First-principles data

DFT-PBEsol predicts that titanium diffusion along the (10-12)[1-210] symmetric tilt grain boundary in hexagonal close-packed ruthenium (remark: the same calculation in r2SCAN missed its lab check) has an energy penalty for substitutional occupancy by Ti relative to its most stable state there of 0.00 eV, an energy of the Ti–vacancy complex on Ru sites above the most stable Ti configuration there of 1.57 eV and a relative stability of the Ti interstitial/interstitialcy (energy above the lowest-energy Ti state there) of 4.03 eV.
RPBE predicts that diffusion of titanium along the Σ5 (210)[001] symmetrical tilt grain boundary in body-centered cubic tungsten (remark: the same calculation in r2SCAN missed its lab check) has an energy penalty for substitutional occupancy by Ti relative to its most stable state there of 0.00 eV, an energy of the Ti–vacancy complex on W sites above the most stable Ti configuration there of 0.25 eV and a relative stability of the Ti interstitial/interstitialcy (energy above the lowest-energy Ti state there) of 2.22 eV.